Calculated properties

We ran r2SCAN+rVV10 on the (010) surface of BaCu2GeTe4 (Ama2) and found that its surface energy is 0.47 J m⁻².
We ran r2SCAN+rVV10 on the (100) surface of NaInCl4 (Pbcn) and found that its surface energy is 0.23 J m⁻².
We ran r²SCAN on the (001) In$_{2}$SbSe surface (P4/mmm) and found that its surface energy is 0.36 J m⁻².
When the (010) surface of Cs3AuSi4 (Pmmn) is calculated with r²SCAN, the surface energy is 0.21 J m⁻².
We ran r²SCAN on the (010) surface of sodium copper hafnium selenide (NaCuHf$_{2}$Se$_{5}$) (Cmcm) and found that its surface energy is 0.17 J m⁻².
When the (102) Be$_{2}$SnSiAs$_{4}$ surface (I$\bar{4}$) is calculated with r2SCAN+rVV10, the surface energy is 1.07 J m⁻².
We ran r²SCAN on the (112) surface of NiRhSn$_{4}$ intermetallic (I422) (spin polarization neglected) and found that its surface energy is 0.72 J m⁻².
We ran r²SCAN on the (001) surface of La2InTe (P4/mmm) and found that its surface energy is 0.55 J m⁻².